Simulation summary

Q: What does r2SCAN with spin–orbit coupling give for holes in Ba2HfTe2S2 (I4/mmm) (remark: The undoped crystal's own electrons and holes change the coefficient by 10 μV/K or more up to 10¹⁸ per cm³ at 300 K, up to 10¹⁹ at 600 K and up to 10²⁰ at 900 K, and the second set's often at heavier doping and lower temperature too. Those values, of which some even have their sign reversed, hang on the gap, and on giving electrons and holes the same relaxation time. r2SCAN usually makes a gap too narrow. HSE06 gives these bands a gap of 0.56 eV)?
A: The Seebeck coefficient at 300 K (doping 1e+18 per cm³) is 365 μV/K, the Seebeck coefficient at 300 K (doping 1e+19 per cm³) is 200 μV/K, the Seebeck coefficient at 300 K (doping 1e+20 per cm³) is 85 μV/K and the Seebeck coefficient at 300 K (doping 1e+21 per cm³) is 30 μV/K.